amorphous HfO$_2$ with 6.7 OH/nm², reaction C3H7Cl2OSi* + H* → C3H8Cl2OSi at a full inhibitor layer of trichloro(propyl)silane (bound by Si(nPr)Cl3 + H* → SiC3H7Cl2* + HCl; 2.5 per nm²), 1.19 nm² of surface per supercell | rev-vdW-DF2//r2SCAN+rVV10 (remark: r2SCAN+rVV10 missed its lab check on layers' densities and losses; one patch of a glass that a learned potential made) | activation barrier: 1.08 eV | reaction energy (to the adsorbed products): 1.03 eV | reaction energy (to the separated products): 2.35 eV | desorption energy of the gaseous product: 1.32 eV
Si(111), with one F on each top Si atom, etch step (*Si)3SiF + H2O(g) + H2O(g) → (*Si)3Si(OH) + HF(g) + H2O(g) (H2O replacing F, with a second H2O as the proton's relay), 1.15 nm² cell | r2SCAN+rVV10 (remark: this method missed its lab check on barriers) | activation barrier (from the adsorbed state): 0.33 eV | transition-state energy (relative to the separated reactants): -0.54 eV | reverse barrier (from the adsorbed products): 0.14 eV | overall barrier (largest rise from any state to a later one, desorption included): 1.15 eV
bare TiN(100) slab, reaction [C4H10O3P]* + Ru(PhEt)(Et-chd) → [C4H10O3P]Ru(PhEt)* + Et-chd (Ru(PhEt)(Et-chd) = (1-ethyl-1,4-cyclohexadiene)(ethylbenzene)ruthenium) at a full inhibitor layer of butylphosphonic acid (bound by BuPO3H2 → PC4H10O3* + ½ H2; 5.6 per nm²), less one molecule per cell,, 1.78 nm² of surface per supercell | r2SCAN+rVV10 (remark: not checked against measurements; from a constrained structure, not a true saddle; its electronic state is in doubt) | activation barrier (from the adsorbed state): 5.84 eV
α-cristobalite SiO2(101) with 4.9 single silanols per nm², etch step (*CH2)(*O)2SiF + H2O(g) → (*O)2SiF(OH) + *CH3 (H2O breaking the Si-C back bond; CH2 in place of one of the site's O neighbours), 1.63 nm² cell | ωB97M-V//r2SCAN+rVV10 with a CCSD(T) cluster correction (remark: r2SCAN+rVV10 missed its lab check on barriers) | activation barrier (from the adsorbed state): 2.68 eV | transition-state energy (relative to the separated reactants): 2.16 eV | reverse barrier: 2.24 eV
amorphous Si$_3$N$_4$ surface with 4.3 NH$_2$ nm⁻² and 4.3 NH nm⁻², reaction N-H* + Ru(tmm)(CO)3 → N-Ru(CO)3(tmm·H)* (Ru(tmm)(CO)3 = tricarbonyl(trimethylenemethane)ruthenium), 1.16 nm² of surface per supercell | ωB97M-V//r2SCAN+rVV10 (remark: r2SCAN+rVV10 missed its lab check on barriers; its edge-sharing tetrahedra may be unusually reactive; one patch of a glass that a learned potential made; the adsorbed and transition states count from slightly different forms of the surface; the reference surface relaxed to a lower form; the saddle may be that of another motion; the slab has a lower form) | activation barrier (from the adsorbed state): 1.27 eV
amorphous silicon oxycarbide with 9% C and no H (modelled as Si42C10O64), reaction Si-O + NH3 → Si-NH2 + H-O of one molecule with one Si-O bond, at one 1.66 Å bond picked as typical, with the attacked Si bonded to 3 O and 1 C, and the leaving O to 2 Si at an angle of 129° to the bond | r2SCAN on r2SCAN+rVV10 geometries (remark: barely checked against measurements; the glass is a bond-switching model; other bonds change too; probably about 0.2 eV too low, to judge by coupled cluster on molecules; includes the molecule's move from another atom, where it may react more easily) | activation barrier (from the molecule's lowest state beside the bond): 2.07 eV
otherwise clean Si(001)-2×1 with one Ge atom replacing the atom at the nearest equivalent top site not bonded to the site, reaction SiH2Cl* → SiH2* + Cl* (decomposition of an adsorbed fragment; the group's Cl moves to a surface Si atom that is three or more bonds from its site, and its Si atom bonds to a surface Si atom that is two bonds from its site) at the two atoms of one dimer (Si-SiH2Cl and Si-Cl), slab model with a 2.36 nm² lateral cell | r2SCAN+rVV10 (remark: this method missed its lab check on barriers; the path was followed in a higher electronic state) | activation barrier: 0.74 eV | reverse barrier: 1.46 eV
clean Si(001)-2×1, with one C atom in the nearest like top site that isn't bonded to the site, reaction SiH4(g) → SiH3* + H* (dissociative adsorption) at the two atoms of one dimer (bare Si and bare Si), 2.36 nm² cell | RPBE//r2SCAN+rVV10 (remark: r2SCAN+rVV10 missed its lab check on barriers) | activation barrier (from the adsorbed state): 0.23 eV | transition-state energy (relative to the separated reactants): 0.23 eV | reverse barrier: 1.96 eV
AlN (0001) face covered with adsorbed hydrogen, reaction GaCH3(g) + H* → GaH(CH3)* (insertion in a surface bond) at a surface Al atom, H coverage of 3/4 monolayer, surface supercell of 1.00 nm² | r2SCAN+rVV10 (remark: not checked against measurements; the saddle may be that of another motion) | activation barrier (from the adsorbed state): 1.43 eV | transition-state energy (relative to the separated reactants): -1.50 eV
clean monoclinic WO$_3$(001), reaction MoO2Cl2 → MoO2Cl* + Cl* (dissociative adsorption), slab model with a 1.08 nm² lateral cell | r2SCAN+rVV10 (remark: this method missed its lab check on barriers) | activation barrier (from the adsorbed state): 0.41 eV | transition-state energy (relative to the separated reactants): -0.81 eV | reverse barrier: 0.11 eV | overall barrier (largest rise from any state to a later one): 0.41 eV
otherwise H-saturated Ge(110), reaction SiH2CH3* → SiH* + CH4(g) (elimination from an adsorbed fragment; the group's CH3 leaves with one of its own H atoms) at two bonded surface atoms (Ge-SiH2CH3 and Ge-H), slab model with a 1.36 nm² lateral cell | ωB97M-V//r2SCAN+rVV10 with a CCSD(T) cluster correction (remark: not checked against measurements) | activation barrier (from the start of the path): 2.92 eV | reverse barrier (from the adsorbed products): 1.01 eV
Ir(111) with 3.9×10¹⁴ F/cm² on its terrace, etch step *IrF4 + *F → IrF5(g) (the Ir is an adatom, and takes F from the terrace), periodic surface cell, 1.02 nm² in area | RPBE//r2SCAN+rVV10 (remark: not checked against measurements) | activation barrier: 0.62 eV | reverse barrier (from the adsorbed products): 0.43 eV